Calculated properties

With TASK on r2SCAN+rVV10 geometries, we obtain for a shorted capacitor of polar (Pca21) Hf0.5Zr0.5O2 (001) between Ta-ended TaN(111) electrodes (8 cation planes thick, ordered alloy, rock-salt TaN strained to fit the film, abrupt single-domain model, polarization counted from cubic fluorite, with 1 O removed for each outermost cation at its top interface, polarized away from the top interface) (remark: not checked against measurements; an electrode reconstructed in the reference capacitor) a change in electron barrier height at the top interface relative to the stoichiometric interface of 0.59 eV.
Calculations on anatase-phase TiO2 (space group I41/amd) with 3.12% of the Ti atoms replaced by Ta (9.1×10²⁰ cm⁻³) (periodic dopants in charge state q = 0, undoped lattice parameters from r2SCAN, w/o SOC) with TASK on r2SCAN geometries (remark: not checked against measurements) yield a doped-to-undoped band velocity ratio at the Fermi surface, corrected for supercell band folding of 1, an unfolded-band spectral weight at kF of 99 %, a fraction of the band's weight on tantalum at the Fermi surface of 0.9 % and a fraction of the band on the replaced host atom prior to doping, at the Fermi surface of 3.0 %.
With r²SCAN, we obtain for Be on Ga's site next to a vacancy of Ga in wurtzite GaN (space group P63mc) (net spin 2 μB at charge 0 and 3 μB at charge -1) (remark: the same atoms are lower as another defect; may be a broken-symmetry spin state; the spin is unsure; such values missed their lab check) an E(q = 0, Req of q = -1) − E(q = 0, Req of q = 0) of 0.33 eV, a HR factor, q = 0, starting at the q = -1 geometry of 7.8, an effective phonon energy at charge 0, 0/-1 configuration coordinate of 30 meV, an E(q = -1, Req of q = 0) − E(q = -1, Req of q = -1) of 0.33 eV, a HR factor, q = -1, starting at the q = 0 geometry of 7.7 and an effective phonon energy at charge -1, 0/-1 configuration coordinate of 30 meV.
With r²SCAN, we obtain for an In atom (bonded to 6 O; 3.06 Å from the defect) at interstitial H (charge +1; as a hydroxyl; nearest metals Ga at 2.4 Å, In at 2.6 Å, In at 2.7 Å, In at 2.8 Å and In at 3.1 Å) in amorphous In-Ga oxide (In:Ga = 3:1) (remark: not checked against measurements; a learned potential made the glass; without the cell's charged background, about 0.2 eV higher per unit of positive charge; with the core hole its sign may differ) an initial-state In 1s core-level binding energy shift relative to the In average in the defect-free film of -0.34 eV and an initial-state contribution to the In 1s binding energy shift, referenced to the same atom with no defect present of 0.06 eV.
Calculations on S on O's site in α-Al2O3 (space group R-3c) (charge +4, S relaxed off the site, like an interstitial beside a vacancy, no free-carrier scattering, 1e20 defects/cm³, averaged over directions) with PBEsol (partly with r2SCAN force constants) + T-matrix and Boltzmann transport (remark: the same calculation in r2SCAN missed its lab check on dopants that give free carriers) yield a lattice thermal conductivity at 300 K with defect scattering from the mass difference only of 35.4 W/m-K.
With HSE06 ΔSCF on r2SCAN geometries, we obtain for a Zn atom (with a share of the trapped electrons; neighbours O at 2.02, 2.12 and 2.18 Å; nearest metal Ga at 2.40 Å; 1.76 Å from the defect) at an O vacancy holding one H (charge -1; as H on metal; the missing O was bonded to 2 Ga and 1 Zn; nearest metals Zn at 1.8 Å, Ga at 1.9 Å, Ga at 2.1 Å, Zn at 2.7 Å and Ga at 3.4 Å) in amorphous Ga-Zn-O with Ga:Zn = 1:2 (remark: not checked against measurements; a learned potential made the glass; metals trap two of the electrons, and in HSE06 such forms are almost never as stable as charge +1; without the cell's charged background, about 0.2 eV higher per unit of positive charge) a XPS chemical shift ΔEb of the Zn 2p level relative to its mean in the defect-free film of 0.20 eV.
Calculations on the gas-phase dissociative electron attachment e⁻ + SbMe2(NHtBu) → SbMe2⁻ + NHtBu with B2GP-PLYP-D3(BJ)//ωB97X-D3(BJ) (remark: not checked against measurements) yield a reaction threshold energy from thermochemistry at 0 K of 1.76 eV.
With r²SCAN, we obtain for Si-site Be impurity at the Lomer edge dislocation with C core in SiC (space group No. 216) (Burgers vector 1/2⟨110⟩, line along ⟨110⟩, glide plane (001), core structure: 5/7 ring, one defect per 12.3 Å of line) (remark: the crystal between the cell's cores is strongly sheared) a distance between beryllium and its closest atom in the bulk, charge -1 of 1.83 Å, a Lowdin charge of Be, bulk defect in charge state -1 of 1.49 e and a local magnetic moment of Be in the bulk host, charge state -1 (Hirshfeld partitioning) of 0.05 μB.
Calculations on a bilayer of α-In2Se3-type Al2Te3 (fourfold side up) on α-In2Se3-type Al2Te3 (fourfold side down) in AbBcA AbCcA stacking (anion positions in capital letters, lowest atomic plane first) with rev-vdW-DF2 (remark: not checked against measurements; sensitive to the choice of valence shells) yield an energy relative to AbBcA BcAaB stacking of 105.34 meV per unit cell and a d_int (distance between the layers' facing atomic planes) of 4.159 Å.
With B2GP-PLYP-D3(BJ)//ωB97X-D3(BJ), we obtain for the gas-phase dissociative ionization e⁻ + MnCp(CO)2(OH2) → Mn(CO)2(OH2)⁺ + Cp + 2 e⁻ (remark: not checked against measurements; spin-contaminated) a reaction threshold energy from thermochemistry at 0 K of 10.55 eV.
With RPBE-D3//r2SCAN+rVV10, we obtain for N2O adsorbed on single-layer WSe2 without a substrate (undissociated, 0.66 molecules/nm²) (remark: not checked against measurements) an E_ads (negative for stable adsorption) of -0.19 eV.
Calculations on Ta on a lattice site in Ge (charge state +1, Ta relaxed off-center, resembling an interstitial–vacancy pair, free-carrier scattering neglected) with HSE06 (partly with r2SCAN force constants) + T-matrix and Boltzmann transport (remark: the same calculation in r2SCAN missed its lab check on dopants that give free carriers; rough, as it's largely extrapolated to long waves; from a small supercell, whose images affect the defect strongly) yield a 300 K lattice thermal conductivity at a defect density of 1E21 cm-3 of 11.4 W/m-K.
With r2SCAN+rVV10, we obtain for the band of the Si-O stretch of O bonded to Hf and Si (mixed with the Hf-O stretch of O bonded to Hf and Si; one mode per cell) at the reacting site after the step Hf-O-H* + ZnEt2 → Hf-O-ZnEt* + C2H6 (earlier: HfCl4 binds at O-H and loses Cl as HCl, then H2O replaces the grafted group's Cl with OH, releasing HCl (three times)) on α-cristobalite SiO2(101) with 4.9 single silanols per nm² (1.6 nm² cell) (remark: not checked against measurements; the product may have lower forms) an IIR per cell (E ⊥ surface) of 330 km/mol.
Calculations on the reaction AsH2C(CH3)3(g) → AsHC(CH3)3* + H* (dissociative adsorption) at the two atoms of one dimer (bare As and bare As) on bare c(4×4)β-reconstructed GaAs(001) surface (dimer at the centre of its block, simulation cell of 1.28 nm²) with transition-state theory on r2SCAN+rVV10 (remark: this method missed its lab check on barriers) yield a log10(k/s⁻¹) from the adsorbed state at 400 °C of 0.6, a log10(k/s⁻¹) from the adsorbed state at 550 °C of 2.8 and a log10(k/s⁻¹) from the adsorbed state at 700 °C of 4.3.
With r²SCAN, we obtain for interfacial Al at coincident Ru(0001)/w-AlN(000-1) (N-terminated) (Γ = 1/0.76 atoms/nm², 4:3 interface supercell, twisted by 30°, AlN lattice strained 0.5% and 0.5%) (remark: not checked against measurements; an idealized interface, with no sites tried inside the AlN) an E_seg,min (from a bulk Ru substitutional site, negative if bound) of -0.61 eV.
Calculations on a metal with a share of the trapped electrons at an O vacancy holding one H (charge -1; with two electrons trapped on metals) in non-crystalline In–Ga–Zn oxide with [In]:[Ga]:[Zn] = 1:3:6 with LAK on r2SCAN geometries (remark: such values missed their lab check; a learned potential made the glass; some sites may ionize in a larger cell; some sites aren't minima in HSE06; some sites include a lasting rearrangement of the glass; most sites are probably less stable than at charge +1) yield a mean abs(C_Q) of ⁷¹Ga for 23 sites with Ga as that atom of 20.9 MHz, a lower end of the range of unsigned ⁷¹Ga quadrupole couplings C_Q at 23 such gallium sites of 9.0 MHz, a max abs(C_Q) of ⁷¹Ga for 23 sites with Ga as that atom of 31.1 MHz and a 1σ spread of the ⁷¹Ga NQCC (C_Q, absolute value) across 23 Ga-occupied sites of 6.0 MHz.
With harmonic transition-state theory on RPBE//rev-vdW-DF2, we obtain for the reaction O3* → O2* + O* on Rh(211) precovered with 1.7 hfac per nm² (1.78 nm² cell, hfac: hexafluoroacetylacetonate) (remark: it may split as it lands; the layer has a lower arrangement that the search missed; the search may have missed a lower arrangement of the layer) a log10 of the forward rate constant in s⁻¹ at 200 °C of 12.7, a log10 of the forward rate constant in s⁻¹ at 300 °C of 12.7 and a log10 of the forward rate constant in s⁻¹ at 400 °C of 12.7.
Calculations on a gain peak (mostly the antisymmetric C-H stretch of CH3 bonded to N; the lower in wavenumber of 2 such) in the infrared difference spectrum (after less before, reacting groups only, field normal to the surface, 20 cm-1 line width) of the step Hf(NMe2)4 → Hf(NMe2)3* + NMe2* on ruthenium(0001) carrying a quarter monolayer of oxygen in hcp hollows, (2×2) (lateral cell size 1.0 nm²) with r2SCAN+rVV10 (remark: not checked against measurements; the product may have lower forms) yield a per-cell gain in infrared absorption intensity, given as that of one equally tall line of 5.7 km/mol.
With RPBE, we obtain for 2-atom Ti cluster on the unpassivated (001) surface of β-Mo2N-type tetragonal W2N (lowest-lying isomer found, unreacted with the support) (remark: the same calculation in r2SCAN+rVV10 missed its lab check; the intact adatom is only metastable; rests on an intact structure that is metastable against reacting with the surface; the surface is metastable, as it has a lower form) an energy released per atom when isolated adatoms aggregate into the cluster (positive if exothermic) of 0.11 eV and an energy required to detach a single atom from the cluster onto the bare surface as an isolated adatom of 0.21 eV.
With HSE, we obtain for a substitutional Sb impurity at the La site in hexagonal La2O3 (space group No. 164) (total magnetization (μB): 1 for q = +1, 0 for q = 0) (remark: one charge is never the lowest (negative U)) a (+1/0) donor level above the valence band of 1.80 eV and a (+1/0) donor level below the conduction band of 3.44 eV.
Calculations on gaseous YCl3(NCMe) (name: (acetonitrile)trichloroyttrium) with G0W0@ωB97X-D3(BJ)//ωB97X-D3(BJ) (remark: not checked against measurements) yield a vertical ionization energy from occupied level 7 (counted from the HOMO, degenerate levels as one) of 17.9 eV, a vertical ionization energy from occupied level 8 (counted from the HOMO, degenerate levels as one) of 19.3 eV, a vertical ionization energy from occupied level 9 (counted from the HOMO, degenerate levels as one) of 23.3 eV, a vertical ionization energy from occupied level 10 (counted from the HOMO, degenerate levels as one) of 26.9 eV, a vertical ionization energy from occupied level 11 (counted from the HOMO, degenerate levels as one) of 31.0 eV and a vertical ionization energy from occupied level 12 (counted from the HOMO, degenerate levels as one) of 33.0 eV.
With r²SCAN, we obtain for tetragonal (P42/nmc) HfO2 with Ho on 18.8% of the cation sites and compensating vacancies on 4.69% of the O sites (stress-free, one quasi-random Hf26Ho6O61 cell) (remark: the same calculation in r2SCAN+rVV10 missed its lab check; the polar phase is strongly distorted; the tetragonal cell is distorted, and is tetragonal only on average; nearer to cubic than to tetragonal) an energy referenced to the polar Pca21 structure of -47.3 meV per formula unit.
With DD-PBE0 on HSE06 geometries, we obtain for a substitutional Sn impurity at the Hf site neighboring a substitutional In impurity at the Hf site in monoclinic HfO2 (space group No. 14) (charge 0, spin 1/2, about C1 symmetry, nucleus: Sn with 7 O at 2.03 to 2.44 Å, part of the defect, 5.22 Å from the atom with the most spin) (remark: a lower, rearranged state exists; the isotropic part lacks core polarization) an a_iso(¹¹⁹Sn) of 2.50 MHz and an anisotropic ¹¹⁹Sn hyperfine coupling constant b (A∥ = a + 2b) of -0.18 MHz.
With binary-encounter-Bethe (BEB) theory on G0W0 levels//ωB97X-D3(BJ), we obtain for gaseous Bi(SiH3)2 (name: bis(silyl)bismuth) (remark: not checked against measurements) a rate coefficient for ionization by electron impact (Maxwell–Boltzmann distribution, k_BT_e = 2 eV) of 9.9e-16 m³/s, a rate coefficient for ionization by electron impact (Maxwell–Boltzmann distribution, k_BT_e = 3 eV) of 6.4e-15 m³/s, a rate coefficient for ionization by electron impact (Maxwell–Boltzmann distribution, k_BT_e = 5 eV) of 3.3e-14 m³/s and a rate coefficient for ionization by electron impact (Maxwell–Boltzmann distribution, k_BT_e = 10 eV) of 1.4e-13 m³/s.
With PBEsol ΔSCF on r2SCAN geometries, we obtain for Y on Al's site next to interstitial N in wurtzite AlN (space group P63mc) (charge -1, atom: Al with 5 N at 1.86 to 1.94 Å, 1.9 Å from the defect) (remark: such values missed their lab check, which had only other elements) an Al 2p core-level shift (CLS) referenced to the ideal bulk crystal of -0.89 eV.
With HSE06 on r2SCAN geometries, we obtain for an O atom (bonded to 2 In and 2 Zn; 3.04 Å from the defect) at an O vacancy (charge +2; the missing O was bonded to 1 In and 2 Ga; nearest metals Ga at 2.3 Å, Ga at 2.4 Å, In at 2.6 Å, Zn at 2.8 Å and Ga at 3.1 Å) in non-crystalline In–Ga–Zn oxide with [In]:[Ga]:[Zn] = 2:3:1 (remark: such values missed their lab check; a learned potential made the glass; includes a lasting rearrangement of the glass) a ¹⁷O quadrupole coupling constant (C_Q) of 1.56 MHz.
Calculations on a substrate-free HfO2 film 6 cation layers thick, cut parallel to the (001) plane of the monoclinic P21/c crystal (p(2×1), clean surfaces, 1 Y on Hf sites plus 1 H interstitial per 53 Å², dopants in the top cation layer) with r2SCAN+rVV10 (remark: this method missed its lab check) yield a dopant segregation energy E_seg referenced to the film's middle layers (negative when segregation is favoured) of -2.067 eV per Y.
Calculations on a random distribution of Ga on the Mo sublattice of Mo (space group No. 229) (3.0 for every 100 atomic sites of the perfect crystal) with GGA-PBEsol yield a Fermi-level DOS per atom of 0.56 states/(eV atom).
With HSE06 ΔSCF on r2SCAN+rVV10 geometries, we obtain for an O atom (in C12H21O2Ti; bonded to C and Ti; accepting an H bond from O; one of 2 alike) of the adsorbed product of the step O-H* + Ti(C5Me5)(OMe)3 → O-Ti(C5Me5)(OMe)2* + MeOH on hydroxylated anatase TiO2(001), with 4.7 terminal OH per nm² (coverage 0.78 per nm²) (remark: its lab check passed, but had no case like this; the real surface's full reconstruction is left out; the product may have lower forms) an O 1s core ionization energy (relative to the vacuum level of the surface with no adsorbate, calibrated using one experimental peak) of 536.37 eV and an O 1s CLS relative to the substrate component of 0.62 eV.
Calculations on a shorted capacitor of polar (Pca21) Hf0.5Zr0.5O2 (001) between W(110) electrodes (8 cation planes thick, ordered alloy, bcc W strained to fit the film, abrupt single-domain model, polarization counted from cubic fluorite, with Pt in place of the metal of the electrode's first plane at its top interface, at the top electrode) with LDA on r2SCAN+rVV10 geometries (remark: the same calculation in r2SCAN+rVV10 missed its lab check; an electrode reconstructed; includes any change in the interface's bonding) yield a change in electron Schottky barrier height on polarization reversal (P away from minus toward the electrode) of -0.81 eV.
Calculations on CCHCHCHCHC* → CCHCHCHCC* + H* on Ir(111) already carrying 3.9 × 10¹⁴ N adatoms/cm² (simulation cell of 1.03 nm² in the surface plane) with harmonic transition-state theory on rev-vdW-DF2 (remark: this method missed its lab check on clean surfaces' barriers; the layer rearranges into a higher form than its reference, and a lower one may exist) yield a log10 of the forward rate constant in s⁻¹ at 200 °C of -1.7, a log10 of the forward rate constant in s⁻¹ at 300 °C of 1.1 and a log10 of the forward rate constant in s⁻¹ at 400 °C of 3.0.
With HSE06 on r2SCAN geometries, we obtain for interstitial Co in amorphous ZrSiO4 (energetically preferred site of each cell, arithmetic mean over cells) (remark: not checked against measurements; a learned potential made the glass; charge or spin leaves the guest in some cells) a (+1/0) donor level above the valence band of 4.62 eV.